Computed values

Formula & Case & Method & Remark & Result \\
\hline
a-InGaZnO4 surface at a coverage of 6.9 OH/nm² & band of the bend of OH bonded to Ga and In (mixed with the C-C stretch of CH3 bonded to C; the higher in wavenumber of 2 such; 2 modes per cell) at the reacting site after the step O-H* + Si(OEt)4 → O-Si(OEt)3* + EtOH, 1.2 nm² per periodic cell & r2SCAN+rVV10 & not checked against measurements; one small patch, and a learned potential made the glass; the product may have lower forms & infrared band strength per cell for out-of-plane polarisation 4.4 km/mol \\
Ru(0001) with 0.25 ML of O in hcp hollows, (2×2) & band of the umbrella of CH3 bonded to O (one mode per cell) at the reacting site after the step MeOH → OMe* + H* (MeOH dissociates at a bond to H), 1.0 nm² per periodic cell & rev-vdW-DF2 & not checked against measurements; the product may have lower forms & infrared band strength per cell for out-of-plane polarisation 0.4 km/mol \\
SiO2(101) (α-cristobalite, 4.9 single silanols/nm²) & band of the umbrella of CH3 bonded to O (2 modes per cell) at the reacting site after the step O-Hf(OMe)3* + H2S → O-Hf(OMe)2(SH)* + MeOH (earlier: Hf(OMe)4 monomer binds at O-H and loses OMe as MeOH), 1.6 nm² per periodic cell & GGA-PBEsol & not checked against measurements; the product may have lower forms & infrared band strength per cell for out-of-plane polarisation 0.3 km/mol \\
β-Si3N4(10-10) with 4.5 NH2 and 4.5 NH per nm² & band of the twist of NH2 bonded to Hf and Si (mixed with the wag of NH2 bonded to Hf and Si; one mode per cell) at the reacting site after the step N-H* + HfCl4 → N-HfCl3* + HCl, 1.3 nm² cell & GGA-PBEsol & not checked against measurements; the product may have lower forms; rough, from few k-points & in-plane IR intensity per cell (x + y) 280 km/mol \\